Calculated properties

Compound; Symmetry; Case; Theory; Remark; Energy relative to the Cm order with 82% unlike pairs [meV/atom]
YSO; P1; -; LDA; doubtful: it includes the strain energy of another functional's geometry; -156.3
NiAg₂Cu₂Ir₂; P1; P1 configuration, 46% heteroatomic pairs; MACE-MPA-0 (machine-learned potential); -; -90.67